Computed values

With r2SCAN meta-GGA, we obtain for Co$_7$Pd$_2$Ni (#156) a DOS within ~0.4 eV of E$_F$ of 0.746 states/eV per atom, a DOS spin polarization near E$_F$ of -65.90 % and a largest on-site spin moment of 2.131 μ_B.

Calculations on V$_\text{Si}^{0}$ (9-fold site) in HfMoSi$_4$ (#123) (24-site supercell) with DFT (PBEsol) yield a DOS within ~0.4 eV of E$_F$ of 0.391 states/eV per atom.

Calculations on Bi$_\text{Te}$ (next to 2 Ge, 3 In and 1 Sn) in In$_2$SnGeTe$_4$ (#10) (with 4.17% bismuth) with HSE06 hybrid DFT yield a DOS within ~0.4 eV of E$_F$ of 0.335 states/eV per atom.

Calculations on Sc substituting for V in D022 VAl3 (I4/mmm) (1 in 9) with LAK (remark: doubtful: it includes the strain energy of another functional's geometry) yield a substitution energy of 0.62 eV.

With MGGAC, we obtain for a PdCrO$_4$(110) slab (#109) (6.7 Å thick film) a largest on-site spin moment of 2.001 μ_B.

With HSE06 hybrid DFT, we obtain for V$_\text{Au}^{0}$ in YAuO$_2$ (#166) (28-site supercell) a calculated largest spacing between adjacent energy levels near the Fermi level of 3.808 eV, a calculated electronic gap between occupied and empty levels of 0.000 eV, a cell spin magnetic moment of 1 μ_B and a largest on-site spin moment of 0.138 μ_B.

With r²SCAN+D3(BJ), we obtain for NbPd$_6$Cu (#123) a DOS within ~0.4 eV of E$_F$ of 0.694 states/eV per atom.

With HSE06 hybrid DFT, we obtain for a neutral Al-on-W antisite in Nb2WAlC2 (P63mc) (48-atom cell, from the pure elements) (remark: doubtful: it includes the strain energy of another functional's geometry) a formation energy E$_f$ of 0.54 eV.